Compound & Symmetry & Case & experiment & Functional & Work function Φ [eV] \\
\hline
Ta$_8$Ir & I4/mmm, No. 139 & (411) slab & - & DFT-r2SCAN & 4.34 \\
Ni$_5$B$_2$ & C2/c, No. 15 & (31$\bar{1}$) slab, no spin & - & DFT-r2SCAN & 4.74 \\
Dy1 Ir2 Si2 & I4/mmm & (103) slab & - & DFT-r2SCAN & 4.36 \\
SrIrGe3 & I4mm & (100) surface & - & DFT-r2SCAN & 3.90 \\
Hf$_3$Zr$_2$Si$_4$ & P4$_1$2$_1$2, No. 92 & (201) slab & - & DFT-r2SCAN & 4.11 \\
Ti4ZnN2 & P63/mmc & (10-10) surface & - & DFT-r2SCAN & 3.68 \\
Sc$_3$Rh$_2$Hg$_3$ & P$\bar{6}$2m, No. 189 & (10$\bar{1}$0) slab & - & DFT-r2SCAN & 3.95 \\
beta-tantalum metal & P4$_2$/mnm, No. 136 & (201) slab & Ta (body-centered cubic, Im-3m): work function = 4.12 eV (thermionic) & DFT-r2SCAN & 3.95 \\
Tb2MgGe2 & P4/mbm & (100) surface & - & DFT-PBEsol & 3.87 \\
Y$_2$GaSe & P6$_3$/mmc, No. 194 & (10$\bar{1}$2) slab & - & r2SCAN+rVV10 & 2.71 \\
CaAuCd & Pnma, No. 62 & (210) slab & - & DFT-r2SCAN & 3.41 \\
HfTi2Ge & Cmcm & (131) surface & - & DFT-r2SCAN & 4.30 \\
WNi & P2$_1$/m, No. 11 & (010) slab, no spin & - & DFT-r2SCAN & 5.06 \\
SrGa$_5$ & P6/mmm, No. 191 & (10$\bar{1}$1) slab & - & r2SCAN+rVV10 & 4.04 \\
Hf2Cu2In & P42/mnm & (211) surface & - & DFT-r2SCAN & 4.03 \\
Y$_{12}$Co$_6$Si & Im$\bar{3}$, No. 204 & (211) slab & - & DFT-r2SCAN & 3.04 \\
TlAuBr3 & Cmc21 & (010) surface & - & r2SCAN+rVV10 & 6.02 \\
BaPd$_3$Au$_2$ & Cmmm, No. 65 & (201) slab & - & DFT-r2SCAN & 3.97 \\
HfZrTc$_2$ & Fm$\bar{3}$m, No. 225 & (311) slab & - & DFT-r2SCAN & 3.56 \\
Zr$_2$TcTl & Fm$\bar{3}$m, No. 225 & (331) slab & - & DFT-r2SCAN & 4.11 \\
ScRuP & P$\bar{6}$2m, No. 189 & (10$\bar{1}$0) slab & - & DFT-r2SCAN & 3.56 \\
Zr$_3$FeN & Cmcm, No. 63 & (011) slab & - & DFT-r2SCAN & 3.66 \\
Cu$_3$AsSe$_2$S$_2$ & C2, No. 5 & (101) slab & - & DFT-r2SCAN & 5.43 \\
TaPtTe$_5$ & Cmcm, No. 63 & (010) slab & - & r2SCAN+rVV10 & 4.87 \\
Sr$_2$NbO$_4$ & I4/mmm, No. 139 & (101) slab & - & DFT-r2SCAN & 2.52 \\
Co$_5$Ni$_7$ & Cmmm, No. 65 & (201) slab & - & DFT-r2SCAN & 4.95 \\
TmCoGe & Pnma & (101) surface & - & DFT-r2SCAN & 3.18 \\
Ti$_2$Mo$_3$Si$_3$ & I4/m, No. 87 & (101) slab & - & DFT-r2SCAN & 3.95 \\
Pt$_2$Au$_{13}$ & P$\bar{1}$, No. 2 & (112) slab & - & DFT-r2SCAN & 5.29 \\
A15 Nb$_3$Pt & Pm$\bar{3}$n, No. 223 & (100) slab & - & DFT-PBEsol & 4.18 \\
Y4ZnSe3 & I4/mmm & (100) surface & - & DFT-r2SCAN & 3.14 \\
Ta$_2$Cu & I4/mcm, No. 140 & (310) slab & - & DFT-r2SCAN & 4.26 \\